Q: What does r2SCAN + T-matrix and Boltzmann transport give for a Nb substitutional on In (Nb_In) in indium phosphide (net charge +2 per defect, number density 1 x 10^20/cm^3, scattering by free charge carriers excluded) (remark: this method missed its lab check on dopants that give free carriers)?
A: The average phonon-defect scattering rate at 0.5 THz due to the mass difference only is 0.0019 ns⁻¹, the average phonon-defect scattering rate at 1 THz due to the mass difference only is 0.041 ns⁻¹, the average phonon-defect scattering rate at 1.5 THz due to the mass difference only is 0.42 ns⁻¹, the average phonon-defect scattering rate at 2 THz due to the mass difference only is 3.4 ns⁻¹ and the average phonon-defect scattering rate at 3 THz due to the mass difference only is 8.5 ns⁻¹.

Q: What does r2SCAN+rVV10 on r2SCAN geometries give for cleavage through a sheet of Ge on Cu sites in the (111) plane of Cu (Fm-3m) (4.52 Ge per nm² or 1 per 4 primitive cells of the plane, neutral cell, cut between atomic planes 2.06 Å apart) (remark: the same calculation in r2SCAN missed its lab check)?
A: The change in relaxed work of separation per Ge atom (bulk-to-surface segregation energy, negative if embrittling) is -0.87 eV and the change in relaxed work of separation ΔW_sep/W_sep,0 relative to the pure crystal is -17.0 %.

Task: estimate the r2SCAN+rVV10 result for a free-standing Hf0.5Zr0.5O2 slab (parent phase: polar orthorhombic Pca21, orientation: (011), cation layers: 8) (polarization along the c axis, alternating Hf/Zr layers, coverage of 3 H2O per 37 Å² on each surface) (remark: not checked against measurements).
Answer: ⟨q_Bader⟩ of cations in cation layer 7 (numbered from the surface that P points to) 2.67 e and ⟨q_Bader⟩ of cations in cation layer 8 (numbered from the surface that P points to) 2.68 e

Q: What does LAK on r2SCAN geometries give for a Zn atom (bonded to 4 O; 2.39 Å from the defect) at interstitial H (charge -1; as a hydroxyl; nearest metals Zn at 2.4 Å, Zn at 2.4 Å, In at 2.5 Å, In at 2.6 Å and Zn at 3.4 Å) in amorphous In-Zn oxide (In:Zn = 1:3) (remark: such values missed their lab check; a learned potential made the glass; it may ionize in a larger cell; metals trap two of the electrons, and in HSE06 such forms are almost never as stable as charge +1)?
A: The ⁶⁷Zn quadrupole coupling constant (C_Q) is 11.1 MHz.

Q: What does DFT (r2SCAN) give for CsCl-structured NiAl(110) on both sides of 3.4 O atoms per square nanometre (stack order bottom → top, close-packed rows ∥) (remark: an idealized interface)?
A: The mean Bader charge of the interlayer's O atoms is -1.80 e, the minimum O-Al distance is 1.89 Å and the minimum O-Ni distance is 1.96 Å.

Q: What does optB88-vdW//rev-vdW-DF2 give for MoO2F2 adsorbed on Mo(110) with an H precoverage of 10.7 nm⁻² (cell cross-section 1.12 nm^2) (remark: the same calculation in rev-vdW-DF2 missed its lab check on clean surfaces)?
A: The adsorbate binding energy (negative = attractive) is -3.55 eV.

Task: estimate the B2GP-PLYP-D3(BJ)//ωB97X-D3(BJ) result for the gas-phase dissociative electron attachment e⁻ + GeHMeCl2 → GeHCl2 + CH3⁻ (remark: not checked against measurements).
Answer: thermodynamic energy threshold E_thr at 0 K 3.40 eV

Q: What does r2SCAN+rVV10 give for vacancy-compensated Be-doped wurtzite Al0.75Sc0.25N (Be on 12.5% of cation sites, vacancies on 4.17% of N sites) (zero pressure, one Al30Sc12Be6N46 SQS)?
A: The open-circuit longitudinal sound velocity along the c axis is 8.21 km/s.

Task: estimate the transition-state theory on r2SCAN+rVV10 result for tris(dimethylamino)silane adsorbed on a full inhibitor layer of aniline (bound by aniline → C6H6N* + ½ H2; 1.9 per nm²) on bare Ru(0001) (1.57 nm² cell, gas at 10 Pa) (remark: not checked against measurements; with estimated vibrations).
Answer: log10(equilibrium coverage) of the molecularly adsorbed species at 250 °C, as a fraction of sites and with reactions neglected -5.7

Q: What does DFT (r2SCAN) give for an O atom (bonded to 3 Ga; 3.65 Å from the defect) at interstitial H (charge -1; as a hydroxyl; nearest metals Ga at 2.4 Å, Zn at 2.6 Å, In at 2.8 Å, In at 2.9 Å and Ga at 3.2 Å) in amorphous indium gallium zinc oxide with an atomic ratio of In:Ga:Zn = 1:4:1 (remark: such values missed their lab check; a learned potential made the glass; metals trap two of the electrons, and in HSE06 such forms are almost never as stable as charge +1)?
A: The ¹⁷O C_Q is 3.91 MHz and the quadrupolar asymmetry parameter η_Q is 0.57.

Task: estimate the one-shot HSE06 on r2SCAN+rVV10 orbitals and geometries result for an unsupported 5-cation-layer HfO2 (-111) slab cleaved from the monoclinic P21/c phase (6 H2O adsorbed on each surface per 44 Å² cell) (remark: not checked against measurements).
Answer: formation energy relative to monoclinic P21/c bulk and gas-phase H2O at 0 K -187.0 meV per cation

Q: What does HSE06 on r2SCAN geometries give for an O atom (neighbours Ga at 1.85 Å (which has 4 O), In at 2.09 Å (4 O), In at 2.39 Å (6 O); 3.19 Å from the defect) at an O vacancy (charge +1; the missing O was bonded to 3 In; nearest metals In at 2.0 Å, In at 2.3 Å, In at 2.4 Å, Ga at 3.3 Å and Ga at 3.7 Å) in low-density a-InGaZnO4 model with ρ = 4.75 g·cm⁻³ (remark: not checked against measurements; a learned potential made the glass; this form is never the stable one in HSE06)?
A: The Fermi contact coupling A_iso of ¹⁷O is -46.2 MHz, the principal ¹⁷O hyperfine coupling constant of smallest magnitude is -29.1 MHz, the intermediate-magnitude ¹⁷O A-tensor principal component is -29.4 MHz and the ¹⁷O hyperfine principal value (largest in magnitude) is -80.2 MHz.